DFT results

Compound & Symmetry & Functional & Result \\
\hline
Li$_4$Ca$_2$MgSi$_2$N$_6$ & C2/m & r2SCAN & computed energy band gap 3.80 eV \\
HfNbFe3Al & R3m & r2SCAN & G 95 GPa; Young modulus 236 GPa \\
TiTa$_2$O$_6$ & P4$_2$/mnm & r²SCAN+U+rVV10 & formation energy from the elements -3.12 eV atom⁻¹ \\
Ti7MnAl24 & P4/mmm & r2SCAN & D$_{calc}$ 3.47 g/cc; formation energy with respect to competing phases 18 meV/atom; cohesive energy per atom 4.22 eV atom⁻¹; electronic density of states at the Fermi level N(E$_F$) 0.40 per eV per atom \\
Zr$_2$Nb$_6$Fe$_{11}$(10$\bar{1}$3) & P$\bar{6}$m2 & r2SCAN & surface energy σ 2.62 J/m2 \\
MgAl$_3$GeN$_5$ & P2$_1$ & r2SCAN & formation energy from the elements -1.25 eV atom⁻¹ \\
TaFe$_4$ & I4/mmm & r2SCAN & magnetization μ_0M (r2SCAN) 0.00 T \\
CrRuO5 (chromium ruthenium oxide) & C2/c, monoclinic & r²SCAN+rVV10 & D$_{calc}$ 4.46 g/cc; formation energy with respect to competing phases 25 meV/atom; cohesive energy per atom 5.01 eV atom⁻¹; electronic density of states at the Fermi level N(E$_F$) 0.06 per eV per atom \\